Calculated properties

Within rev-vdW-DF2 on r²SCAN+rVV10 geometries, the reaction Hf-N + H2 → Hf-H + H-N of one molecule with one Hf-N bond in amorphous Hf2Si2O5N2 (at the bond with the lowest transition state found) (remark: barely checked against measurements; a learned potential made the glass; probably about 0.2 eV too low, to judge by coupled cluster on molecules; the search is unsure in glasses with a metal; not counting bonds whose product is barely a minimum; the attacked bond doesn't fully break) is found to have an activation barrier (from the molecule's lowest state beside the bond) of 0.43 eV.
A Mg–Li defect pair (Mg_Si–Li_i) in α-quartz silicon dioxide (charge -1, atom: Mg with 4 O at 1.86 to 1.95 Å, part of the defect) was studied in r2SCAN, where its Bader charge of Mg (ground state) equals 1.67 e.